DFT results

Compound	Symmetry	System	Theory	Remark	Result
monoclinic ordered Sc0.125Al0.875N	Cm, monoclinic	W-on-Al substitution, alloy with ordered site occupancy, 2a crystallographic site with 4 adjacent nitrogen atoms, 1.91 Å away on average	r2SCAN	this charge state isn't settled	Bader charge of the W atom in charge state 0 1.61 e
aqueous [Ge(HO2)(OH)4]⁻	-	trigonal bipyramidal, singlet, ligand bound by 1 O, protonated at O; ligand, in any protonation state: peroxide	B3LYP-D4/C-PCM with no outer waters	-	Ge–ligand bond length (O donor) 1.954 Å; shortest Ge–O(hydroxo) bond distance 1.817 Å; longest Ge–OH bond length 1.860 Å
an isolated pair of neutral Ge and Pt atoms	-	lowest electronic state found, positive if the Pt end is positive	scalar-relativistic r2SCAN	-	dipole at 0.8 Å internuclear separation -2.14 D; dipole at 0.9 Å internuclear separation -1.36 D; dipole at 1 Å internuclear separation -0.51 D; dipole at 1.1 Å internuclear separation -1.62 D; dipole at 1.2 Å internuclear separation -1.83 D; dipole at 1.3 Å internuclear separation -1.27 D
m-ZrO2	-	Cu-on-Zr substitution, charge 0, spin 1/2, about C1 symmetry, nucleus: Cu with 4 O at 1.81 to 1.89 Å, part of the defect, 3.07 Å from the atom with the most spin	PBEsol on HSE06 geometries	not checked against measurements	C_Q(⁶³Cu) 74.1 MHz
amorphous HfO2 surface at a coverage of 6.7 OH per nm²	-	C atom (bonded to 3 H and C) of intact adsorbed BuSH, adsorption density 0.84 nm⁻²	r2SCAN ΔSCF on r2SCAN+rVV10 geometries	its lab check passed, but had no case like this; one small patch, and a learned potential made the glass	binding energy E_b of the carbon 1s level with respect to the vacuum level of the surface without adsorbates (calibrated to one measured line) 289.65 eV
CH3C(CH)NCHCHNC(CH2)CH3 on the Al/Ni-terminated (110) surface of NiAl	-	-	rev-vdW-DF2	-	net Bader charge of the adsorbate -2.09 e; work function change upon adsorption at one adsorbate per 1.64 nm² -0.94 eV; largest harmonic frequency of the adsorbed species 3064 cm-1
bare MgO(100)	-	reaction Mg(hfac)* + Hhfac(g) → Mg(hfac)2* + H* (on O) at a top Mg atom (originally bonded to 5 O), 1.41 nm² cell	HSE06-D3(BJ)//r2SCAN+rVV10	not checked against measurements; a state may be metastable; crowded by its periodic images	reaction energy for uptake of the ligand -1.37 eV
gas-phase dissociative electron attachment e⁻ + SiMe3(OMe) → SiMe3 + OCH3⁻	-	-	CCSD(T)//ωB97X-D3(BJ)	not checked against measurements	reaction threshold energy from thermochemistry at 0 K 3.57 eV